Simulation summary

According to r2SCAN on HSE06 geometries, the complex formed by substitutional Mg on the Al site and H at an interstitial site (Mg_Al–H_i) in alpha-Al2O3 (charge -1, spin 1/2, about C3 symmetry, nucleus: Al with 6 O at 1.88 to 1.97 Å and 1 H at 1.91 Å, 1.91 Å from the atom with the most spin) (remark: this charge is never the stable one) has an e²qQ/h of ²⁷Al of 0.84 MHz and a spin-up minus spin-down electron count in the atom's Voronoi cell of 0.002 electrons.
At the DD-PBE0 on HSE06 geometries level, substitutional C on the N site (C_N) in AlN (charge +1, spin 1, about C1 symmetry, nucleus: Al with 3 N at 1.84 to 1.87 Å and 1 C at 2.04 Å, 2.04 Å from the atom with the most spin) shows an e²qQ/h of ²⁷Al of 10.3 MHz and a spin-up minus spin-down electron count in the atom's Voronoi cell of 0.052 electrons.